Simulation summary

With r²SCAN, we obtain for LiReAl2 (I4/mmm) a formation energy of -0.21 eV per atom. With r²SCAN+rVV10, we obtain for Cs3 H3 S2 (C2/m) a formation energy of -0.78 eV per atom. With r²SCAN, we obtain for Ba1 Cu2 Sb2 (P4/nmm) a formation energy of -0.55 eV per atom. Calculations on Be3 Po4 Zn1 (I-42m) with r²SCAN yield a formation energy of -0.17 eV per atom. Calculations on Al1 As1 Ca2 O6 (P21/c) with r²SCAN yield a formation energy of -2.71 eV per atom. With r²SCAN, we obtain for Be1 Ca1 Si1 (P4/nmm) a formation energy of -0.35 eV per atom. Calculations on In1 N2 Sc2 Zr1 (P63/mmc) with r²SCAN yield a formation energy of -1.60 eV per atom. Calculations on Ca1 In2 P2 (P-3m1) with r²SCAN yield a formation energy of -0.71 eV per atom.